tetragonal CuAuO<sub>2</sub> (No. 98), germanium incorporated on the gold sublattice, 1 in every 8 substituted | DFT-PBEsol (remark: doubtful: two programs disagree under PBEsol) | substitution energy E<sub>sub</sub> -2.86 eV
enargite-type copper selenophosphate, palladium incorporated on the copper sublattice (site 1 of 2), 1 in every 12 substituted | vdW-DF2 (remark: doubtful: it includes the strain energy of another functional's geometry) | substitution energy E<sub>sub</sub> 0.60 eV
EuI2 (P21/c), Cl substituting for I (4-fold site), 1 in 16 | PET-OMat-S (machine-learned potential) | substitution energy E<sub>sub</sub> -1.05 eV
MgTi3C (Pm-3m), Cu substituting for Mg, 1 in 7 | hybrid DFT (HSE06) | substitution energy E<sub>sub</sub> -0.15 eV
monoclinic Mg<sub>2</sub>Si<sub>2</sub>PAs<sub>3</sub> (No. 5), selenium incorporated on the phosphorus sublattice, 1 in every 4 substituted | DFT (LDA) (remark: doubtful: it includes the strain energy of another functional's geometry) | substitution energy E<sub>sub</sub> 0.49 eV
orthorhombic Sc<sub>2</sub>InGaN<sub>4</sub> (No. 47), carbon incorporated on the nitrogen sublattice (next to 2 Ga and 4 Sc), 1 in every 16 substituted | hybrid DFT (HSE06) (remark: doubtful: it includes the strain energy of another functional's geometry) | substitution energy E<sub>sub</sub> 4.45 eV
rhombohedral Rb<sub>2</sub>AuCl (No. 166), selenium incorporated on the chlorine sublattice, 1 in every 7 substituted | PET-OMat-S (machine-learned potential) | substitution energy E<sub>sub</sub> 2.52 eV
orthorhombic copper germanium selenide, chlorine incorporated on the selenium sublattice (next to 3 Cu and 1 Ge), 1 in every 15 substituted | optB88-vdW (remark: doubtful: it includes the strain energy of another functional's geometry) | substitution energy E<sub>sub</sub> -0.48 eV
monoclinic SrWGaO<sub>5</sub> (No. 15), vanadium incorporated on the tungsten sublattice, 1 in every 4 substituted | DFT-PBEsol | substitution energy E<sub>sub</sub> -1.84 eV
A15 trimolybdenum silicide, tin incorporated on the silicon sublattice, 1 in every 8 substituted | SCAN+rVV10 (remark: doubtful: it includes the strain energy of another functional's geometry) | substitution energy E<sub>sub</sub> 1.55 eV
InFeF3 (Pm-3m), Cr substituting for Fe, 1 in 7 | DFT-PBEsol | substitution energy E<sub>sub</sub> -0.90 eV
cubic CaLaAuZn (No. 216), nickel incorporated on the gold sublattice, 1 in every 8 substituted | DFT (r2SCAN) | substitution energy E<sub>sub</sub> 1.72 eV
triclinic Sc<sub>6</sub>P<sub>3</sub>As<sub>2</sub>Sb (No. 2), hafnium incorporated on the scandium sublattice (next to 2 As, 3 P and 1 Sb), 1 in every 18 substituted | r2SCAN+SOC (remark: doubtful: it includes the strain energy of another functional's geometry) | substitution energy E<sub>sub</sub> 0.45 eV
Bi2OS2 (Ibam), As substituting for Bi, 1 in 12 | BEEF-vdW (remark: doubtful: it includes the strain energy of another functional's geometry) | substitution energy E<sub>sub</sub> 0.48 eV
A15 Nb<sub>3</sub>Si, antimony incorporated on the silicon sublattice, 1 in every 8 substituted | DFT (r2SCAN) | substitution energy E<sub>sub</sub> 0.32 eV
tetragonal Hf<sub>3</sub>Ge<sub>2</sub> (No. 127), ruthenium incorporated on the hafnium sublattice (6-fold site), 1 in every 18 substituted | PET-OMat-S (machine-learned potential) | substitution energy E<sub>sub</sub> 1.45 eV